First-principles data

* H segregant at the O-terminated Mo(110)/SiO2(0001) coincidence interface (SiO2 as α-quartz), one impurity atom per 1.19 nm², near-coincidence match of 17:6 surface cells, in-plane rotation 4.7°, misfit accommodated by straining SiO2 -0.9% and -4.3%: DFT-PBEsol (remark: the same calculation in r2SCAN missed its lab check; an idealized interface, with no sites tried inside the SiO2; the partner has distorted; the conductor would break within itself first; the fracture surfaces are metastable; the bare oxygen-rich face may have a lower form) Rice-Wang change in the work of separation per solute atom (negative if embrittling) (solute on the Mo fracture surface) -0.44 eV
* interstitial B at the coincidence interface of Al-terminated θ-CuAl2(001) with TiN(001), one impurity atom per 0.72 nm², near-coincidence match of 1:4 surface cells, in-plane rotation 0°, misfit accommodated by straining TiN 0.3% and 0.3%: RPBE (remark: the same calculation in r2SCAN missed its lab check; an idealized interface, with no sites tried inside the TiN) Rice-Wang change in the work of separation per solute atom (negative if embrittling) (solute on the CuAl2 fracture surface) 0.22 eV
* Mn substituting for Cu at the Σ5 (310)[001] symmetric tilt grain boundary in θ-CuAl2, one solute atom per 0.91 nm²: DFT-r2SCAN (remark: not checked against measurements) Rice-Wang change in the work of separation per solute atom (negative if embrittling) (solute at its most stable site on either fracture surface) -0.15 eV, change in the work of separation per area (solute at its most stable site on either fracture surface) -0.03 J/m², free-surface segregation energy from a substitutional site in bulk CuAl2 (negative if bound) (solute at its most stable site on either fracture surface) -0.09 eV
* O solute at the Σ9(221)[1-10] STGB in fcc Rh, 1 solute atom per 0.87 nm²: RPBE (remark: only its sign in r2SCAN was checked against measurements) Rice-Wang change in the work of separation per solute atom (negative if embrittling) (solute at its most stable site on either fracture surface) -2.39 eV
* S substituting for Ni at the coincidence interface of Si-terminated NiSi2(111) with Ti-terminated TiN(111), one solute atom per 0.88 nm², matched at 7:12 surface cells, rotated by 10.9°, TiN strained by -2.8% and -2.8%: DFT-r2SCAN (remark: this method missed its lab check; an idealized interface, with no sites tried inside the TiN; the conductor would break within itself first) Rice-Wang change in the work of separation per solute atom (negative if embrittling) (solute on the NiSi2 fracture surface) -1.04 eV, change in the work of separation per area (solute on the NiSi2 fracture surface) -0.19 J/m²
* Cu at the bcc Mo Σ19 (116)[1-10] symmetric tilt boundary, 1 solute atom per 0.61 nm²: DFT-PBEsol (remark: only its sign in r2SCAN was checked against measurements) Rice-Wang change in the work of separation per solute atom (negative if embrittling) (solute at its most stable site on either fracture surface) -0.39 eV
* phosphorus atom in place of scandium at the Σ5 [001](310) symmetric tilt grain boundary in L12 Al3Sc, 1 solute atom per 1.06 nm²: DFT-r2SCAN (remark: not checked against measurements) Rice-Wang change in the work of separation per solute atom (negative if embrittling) (solute at its most stable site on either fracture surface) -1.04 eV, change in the work of separation per area (solute at its most stable site on either fracture surface) -0.16 J/m², free-surface segregation energy from a substitutional site in bulk Al3Sc (negative if bound) (solute at its most stable site on either fracture surface) -2.63 eV
* (21-31) twin boundary in hcp Ru with Al solute, 1 solute atom per 0.93 nm²: RPBE (remark: only its sign in r2SCAN was checked against measurements) Rice-Wang change in the work of separation per solute atom (negative if embrittling) (solute at its most stable site on either fracture surface) -0.74 eV
* interstitial O at the Σ7 (321)[-111] symmetric tilt grain boundary in CsCl-type RuAl, one solute atom per 1.00 nm²: RPBE (remark: not checked against measurements) Rice-Wang change in the work of separation per solute atom (negative if embrittling) (solute left where the cleavage finds it) -1.29 eV
* Sn at the Mo(001)/TiN(001) coincidence interface, one impurity atom per 0.79 nm², near-coincidence match of 8:9 surface cells, in-plane rotation 45°, misfit accommodated by straining TiN -0.7% and -0.7%: DFT-PBEsol (remark: the same calculation in r2SCAN missed its lab check; an idealized interface, with no sites tried inside the TiN) Rice-Wang change in the work of separation per solute atom (negative if embrittling) (solute on the Mo fracture surface) -1.62 eV
* interstitial O at the metastable form of the coincidence interface of Al-terminated θ-CuAl2(001) with Ta-terminated WC-type TaN(0001), one solute atom per 1.08 nm², matched at 3:15 surface cells, rotated by 15°, TaN strained by 0.1% and -3.7%: DFT-PBEsol (remark: the same calculation in r2SCAN missed its lab check; an idealized interface, with no sites tried inside the TaN; the clean interface may be only metastable; the conductor would break within itself first; the fracture surfaces are metastable) Rice-Wang change in the work of separation per solute atom (negative if embrittling) (solute on the TaN fracture surface) -1.27 eV
* H in fcc Al at the Σ = 11 symmetric tilt boundary, GB plane (113), rotation axis [1-10], 1 solute atom per 0.93 nm²: RPBE (remark: only its sign in r2SCAN was checked against measurements) Rice-Wang change in the work of separation per solute atom (negative if embrittling) (solute at its most stable site on either fracture surface) -0.56 eV
* interstitial O at the coincidence interface of C54 TiSi2(001) with two sheets of graphene, one solute atom per 0.59 nm², matched at 1:4 surface cells, rotated by 0.1°, graphene strained by -2.8% and -3.4%, with a the shortest axis and c the longest: RPBE+D4 (remark: the same calculation in r2SCAN missed its lab check; an idealized interface, with no sites tried inside the graphene) Rice-Wang change in the work of separation per solute atom (negative if embrittling) (solute on the TiSi2 fracture surface) -0.32 eV
* C impurity at the Σ5 (310)[001] symmetric tilt grain boundary in face-centered cubic Cu, 1 solute atom per 0.81 nm²: DFT-PBEsol (remark: only its sign in r2SCAN was checked against measurements) Rice-Wang change in the work of separation per solute atom (negative if embrittling) (solute at its most stable site on either fracture surface) 0.02 eV
* N interstitial at the (131) twin boundary of C54-type TiSi2, one solute per 0.73 nm² of boundary, lattice parameters ordered a < b < c: DFT-r2SCAN (remark: not checked against measurements) Rice-Wang change in the work of separation per solute atom (negative if embrittling) (solute at its most stable site on either fracture surface) -1.17 eV, change in the work of separation per area (solute at its most stable site on either fracture surface) -0.26 J/m², free-surface segregation energy from an interstitial site in bulk TiSi2 (negative if bound) (solute at its most stable site on either fracture surface) -2.17 eV
* interstitial O at the coincidence interface of Pnma NiSi(010) with two sheets of graphene, one solute atom per 1.13 nm², matched at 4:21 surface cells, rotated by 12.6°, graphene strained by 2.4% and 1%: RPBE+D4 (remark: the same calculation in r2SCAN missed its lab check; an idealized interface, with no sites tried inside the graphene) Rice-Wang change in the work of separation per solute atom (negative if embrittling) (solute on the NiSi fracture surface) -0.23 eV